1. strontium zinc phosphide SrZn2P2 in #164: r2SCAN formation energy -0.84 eV/atom
2. scandium tin arsenide Sc5Sn3As in #193: HSE06 sizes of the largest moments within atomic spheres (Sc) 0.24 μB
3. potassium yttrium uranium selenide K3Y3USe8 in #166: r2SCAN+rVV10 field gradient Vzz (K) -1.36 ×10²¹ V/m², field gradient's asymmetry (K) 0.30, quadrupole coupling size (K) 1.98 MHz, highest NQR line (K) 1.00 MHz, field gradient Vzz (Y) 1.35 ×10²¹ V/m², field gradient's asymmetry (Y) 0.19
4. MgMn2AlGe2 in P4mm: r2SCAN field gradient Vzz (Mg) -1.04 ×10²¹ V/m², field gradient's asymmetry (Mg) 0.00, quadrupole coupling size (Mg) 5.01 MHz, highest NQR line (Mg) 1.50 MHz, field gradient Vzz (Mn) -0.70 ×10²¹ V/m², field gradient's asymmetry (Mn) 0.54